DFT results

## La3Co (P63/mcm, No. 193)
r²SCAN results
average volume per atom: 31.9 Å3/atom

## Pd9AuIn2 (P4/mmm)
r²SCAN results
EFG tensor eigenvalue Vzz for In: -0.72 ×10²¹ V/m²
EFG asymmetry parameter η at the In site: 0.00
absolute value of the nuclear quadrupole coupling constant of indium: 13.5 MHz
highest ν_NQR(In): 2.25 MHz

## PdSBrCl (P-1, No. 2)
r2SCAN+rVV10 results
number of 4d electrons per palladium atom in filled states: 8.8
centre of gravity of the occupied Pd 4d states with respect to the top of the valence band: -2.25 eV
number of 3p electrons per sulfur atom in filled states: 4.1
centre of gravity of the occupied S 3p states with respect to the top of the valence band: -4.03 eV
number of 4p electrons per bromine atom in filled states: 5.0
centre of gravity of the occupied Br 4p states with respect to the top of the valence band: -2.45 eV

## Ca3Zn2In3 (Cmcm, No. 63)
r²SCAN results
colour parameter L*: 82
CIELAB red-green coordinate a*: -3
CIE 1976 b* coordinate: 8
C* value in CIELAB color space: 8